First-principles data

Substitutional gallium on the cadmium site (GaCd) (site 1 of 2) in MgCd3Te4 in I-42m (1/12 substitution) was studied in HSE06, where its largest spin moment on one atom equals 0.207 μB.
Within HSE06, Mn substituting for Si in BaSi2 in P4332 (1 in 16) (remark: doubtful) is found to have a substitution energy of 0.65 eV.
Within r²SCAN+SOC, substitutional lead on the antimony site (PbSb) in Ti5CuSb3 in P63/mcm (1/12 substitution) is found to have a density of states within about 0.4 eV of the Fermi level of 0.700 states/eV per atom.
A neutral niobium monovacancy (VNb) (site 2 of 6) in Nb14RuPt in Cmmm (32-atom supercell, referenced to the pure elements) was studied in PBEsol, where its formation energy equals 3.10 eV.
Within PBEsol, cadmium on a lattice site (CdW) in bcc wolfram (1/32 substitution) is found to have a density of states within about 0.4 eV of the Fermi level of 0.470 states/eV per atom.
Within PBEsol, a neutral O interstitial in Ta2NbN3 in P63/mmc (48-atom cell, from the pure elements) is found to have a formation energy of 2.33 eV.
Hf6InN in R-3 was studied in HISS, where its calculated band gap equals 0.00 eV.
RhZnSb in F-43m was studied in PBEsol, where its formation energy equals -0.30 eV per atom.
Within PBEsol, neutral gallium on the aluminum site (GaAl) in a sheet of GaAlS3 (supercell size: 20 atoms) is found to have an electron affinity of 4.39 eV.
Within r2SCAN, RuW3Ni2Cu2Al8 in Fmmm is found to have a volume of 13.6 Å³ per atom.
Substitutional lead on the tin site (PbSn) in Ag3In4Sn in P3m1 (1/4 substitution) was studied in r²SCAN+SOC (remark: doubtful: the cells may differ in a second way, such as a distortion that only some of them made, so their differences needn't come from the stated change), where its density of states within about 0.4 eV of the Fermi level equals 0.368 states/eV per atom.
Ca4La2As3O2(101) surface in I4/mmm (t_film = 13.3 Å) was studied in SevenNet-0 (machine-learned potential), where its surface energy equals 0.50 J/m².
Within HSE06, BaSbGaS4 in P21/m is found to have a calculated widest gap near the Fermi level of 2.886 eV and a calculated gap between filled and empty levels of 2.886 eV.
VAlO3(110) surface in P21/m (t_film = 10.4 Å) was studied in r2SCAN (remark: not the ground state), where its magnetic moment equals 0.40 μB per atom.
BeCu2I4(101) surface in I-42m (t_film = 21.0 Å) was studied in HSE06, where its calculated smallest direct gap equals 3.816 eV.
Within BLYP, Sc4Si3 in I-43d is found to have a density of states within about 0.4 eV of the Fermi level of 0.534 states/eV per atom.
Mg4ZnIn5(001) surface in P-1 (t_film = 13.5 Å) was studied in OFR2, where its work function equals 3.86 eV.
Within PET-MAD-S 1.6 (machine-learned potential), the (110) surface of VMo in Pm-3m (6.4 Å film) is found to have a surface energy of 2.88 J/m².
Within HSE06, a neutral oxygen monovacancy (VO) in CaAlAsO in P63mc (32-atom supercell, referenced to the pure elements) (remark: doubtful: it includes the strain energy of another functional's geometry) is found to have a formation energy of 5.69 eV.
Within rev-vdW-DF2, IrRh(010) surface in Pmmn (t_film = 11.4 Å) is found to have a density of states within about 0.2 eV of the Fermi level of 1.211 states/eV per atom.
A neutral gallium self-interstitial (Ga(i)) in Ba3Ru4Ga4 in I-42m (33-atom supercell, referenced to the pure elements) was studied in r2SCAN (remark: doubtful), where its formation energy equals 1.30 eV.
Within r2SCAN, Ag4TeSe3S2 in Cm is found to have a volume of 20.9 Å³ per atom.
Within PBEsol, Fe substituting for B in cubic BAs in F-43m (1 in 27) is found to have a substitution energy of 2.27 eV.
Within PBEsol, a (100) film of BaPt2Zn4 (≈8-Å-thick layer with the outermost Zn substituted by Mg, indices in the ordered crystal's lattice basis) is found to have a calculated band gap of 0.00 eV.